First-principles data

Compound; Space group; Case; Functional; Remark; Result
U3Si2C2; I4/mmm, no. 139; -; HISS; doubtful: it relaxed to a cell whose proportions differ from the given one's by over 8%; net magnetization 1.03 μB per atom
In7GaSb5As3; P3m1, no. 156; -; PET-OMat-S+D3(BJ) (machine-learned potential); -; B_0 44 GPa
C6H3F5O3Se; P-1, no. 2; -; r2SCAN+D3(BJ); without LO-TO splitting; highest Γ-point phonon frequency 3406 cm-1
Sc2CI2; P-3m1; -1.5% biaxial strain in the (0001) plane; r2SCAN+D3(BJ); -; "energy relative to the unstrained structure 6.466 meV atom⁻¹; average in-plane stress (tensile positive) -2.981 GPa"
Ca-Co-In compound CaCoIn; Pnma, no. 62; -; DFT (PBEsol); without LO-TO splitting; highest Γ-point phonon frequency 207 cm-1
La4OsRhFe2Si8; Cm, no. 8; +1.5% biaxial strain in the (001) plane; PET-OMat-S (machine-learned potential); -; "energy relative to the unstrained structure 5.517 meV atom⁻¹; average in-plane stress (tensile positive) 3.107 GPa"
Ti-Mo-Al compound Ti3MoAl2; P-3m1, no. 164; -0.75% uniaxial strain along [0001]; PET-OMAD-S (machine-learned potential); -; "energy relative to the unstrained structure 0.610 meV atom⁻¹; uniaxial stress (+ tensile, − compressive) -1.628 GPa"
Cs6BiSbTe6; R3m, no. 160; -; r2SCAN meta-GGA; -; computed band gap 1.28 eV
C4H6O4; P2_1/c, no. 14; -; r2SCAN+D3(BJ); -; average distance from the O site to the atoms in its nearest-neighbour shell 1.326 Å
Ta2WS4Se2; P3m1, no. 156; -; HSE06+D3(BJ); -; volume per atom 19.0 Å³/atom
FePd4Co4; C2/m; -; HSE06 hybrid DFT; doubtful: it includes the strain energy of another functional's geometry; enthalpy of formation -0.27 eV per atom
TaMo3Se6Te2; P3m1, no. 156; -; LAK; -; "N(E) within ~0.4 eV of E_F 0.184 states/eV per atom; DOS spin polarization near E_F -6.99 %; maximum local spin moment 0.443 μ_B"